DFT results

crystal & symmetry & method & remark & magnetic moment [Bohr magnetons per atom] & experimental value \\
\hline
O$_7$PbZr$_3$ & No. 11 & r²SCAN & - & 0.00 & - \\
As$_{16}$BiMg$_7$Zn$_{16}$ & No. 12 & B3LYP & - & 0.00 & - \\
AuMgPt$_4$ & No. 65 & r²SCAN & - & 0.00 & - \\
S$_3$Sb$_2$ & No. 14 & r2SCAN+rVV10 & - & 0.00 & - \\
cubic Heusler GaMnNi$_2$ & - & r²SCAN & - & 1.19 & saturation moment per atom = 1.04 μB (L21, spontaneous magnetisation at 4.2 or 5 K) \\
Al$_5$O$_{12}$Sc$_3$ & No. 230 & r²SCAN & - & 0.00 & - \\
CsSbTe$_2$ & No. 166 & r2SCAN+rVV10 & - & 0.00 & - \\
B$_6$Ba$_2$MgO$_{12}$ & No. 148 & r2SCAN+rVV10 & - & 0.00 & - \\
Bi$_3$S$_6$Sc & No. 148 & HSE06+D3 & - & 0.00 & - \\
O$_{11}$Sr$_4$Zr$_4$ & No. 6 & r2SCANh & - & 0.00 & - \\
Ga$_5$S$_{21}$Y$_9$ & No. 173 & r²SCAN & - & 0.00 & - \\
ScInS3 & I41md & r²SCAN & - & 0.00 & - \\
AlY$_2$ & No. 62 & r²SCAN & - & 0.00 & - \\
Se$_4$Sn$_3$Sr & No. 160 & r2SCAN+rVV10 & - & 0.00 & - \\
HgMg$_{16}$O$_{24}$Sr$_7$ & No. 42 & PBE0 & - & 0.00 & - \\
In$_3$O$_6$V & No. 206 & HSE & - & 0.00 & - \\
Ca$_2$I$_2$Se & No. 166 & HSE06+D3 & - & 0.00 & - \\
NiO$_8$V$_3$ & No. 1 & r2SCAN+U & the magnetic order is undecided & 0.25 & - \\
La31Cr & Pm-3m & GGA-PBEsol & - & 0.00 & - \\
O$_6$Sn$_2$Ti & No. 136 & r2SCAN+rVV10 & - & 0.00 & - \\
AsO$_{48}$Sr$_7$W$_{16}$ & No. 1 & r2SCAN+U & - & 0.24 & - \\
triclinic CuWO4 & P-1 & r2SCAN+U+rVV10 & - & 0.00 & - \\
Ge$_2$NiO$_6$Zn & No. 146 & HSE & - & 0.00 & - \\
Hf$_3$ScZr$_2$ & No. 189 & r²SCAN & - & 0.00 & - \\
AuMgO$_2$ & No. 65 & r²SCAN & - & 0.00 & - \\
shandite-type Ni$_3$S$_2$Sn$_2$ & No. 166 & r²SCAN & - & 0.00 & - \\
GeO$_4$Si & No. 63 & HSE & - & 0.00 & - \\
Ca$_2$InP$_3$Pt$_7$ & No. 119 & r²SCAN & - & 0.00 & - \\
F$_6$NiTi & No. 148 & r2SCAN+rVV10 & - & 0.00 & - \\
Ba$_3$Bi$_2$Pd & No. 62 & r2SCAN+rVV10 & - & 0.00 & - \\
GeK$_2$Pd$_2$ & No. 139 & r2SCAN+rVV10 & - & 0.00 & - \\
AgSb$_3$Sn$_2$ & No. 9 & r²SCAN & - & 0.00 & - \\